crystal  space group  method  absorptive part ε_2 of the interband dielectric function averaged from 800 to 2500 nm
Zn2SiAs3  Imm2, #44  r²SCAN  6.1
MgZr2In2  P4/mbm, #127  r²SCAN  37
Ti2Ni3Si4  Cmce, #64  r²SCAN  34
PdPt4S8  R-3m, #166  r²SCAN  18
Mg4Au3Bi  R-3m  r²SCAN  53
Nb3Mn2Fe  P4/mmm, #123  r²SCAN  36
Zr2Te  C2/m, #12  r²SCAN  33
MgTiB4  P6/mmm, #191  r²SCAN  17